Simulation summary

A Ga atom (bonded to 5 O; 3.71 Å from the defect) at interstitial H (charge -1; as H on metal; nearest metals Zn at 1.6 Å, In at 1.8 Å, In at 3.4 Å, In at 3.4 Å and Zn at 3.4 Å) in a-InGaZnO4 cooled at a rate of 3 × 10¹² K/s was studied in HSE06 on r2SCAN geometries (remark: such values missed their lab check; a learned potential made the glass; usually not the lowest form at this charge; includes a lasting rearrangement of the glass), where its quadrupole coupling C_Q of ⁷¹Ga equals -17.4 MHz.

Within DFT (r2SCAN), a Ga atom (bonded to 4 O at 1.85 to 1.89 Å) (the higher in coupling of 2 such) in Ga2O3 with an amorphous structure (defect-free, quenched sample 1) (remark: such values missed their lab check; a learned potential made the glass; the sign means little, as η is near 1) is found to have a quadrupole coupling C_Q of ⁷¹Ga of 10.6 MHz and a field-gradient asymmetry η of 0.90.